* chalcopyrite LiGaTe2 in I-42d: PET-OMat-S (machine-learned potential) formation energy from the elements -0.6 eV/atom
* trigonal MgCdZn2S4 in P3m1: PET-MAD-S 1.6 (machine-learned potential) formation energy from the elements -1.1 eV/atom
* pyrite-type ruthenium(IV) oxide: DFT (PBEsol) formation energy from the elements -1.1 eV/atom; vs experiment: RuO2 (P42/mnm): formation enthalpy -72 kcal/mol (298 K)
* orthorhombic FeNiB2 in Pmn21: DFT (PBE) formation energy from the elements -0.3 eV/atom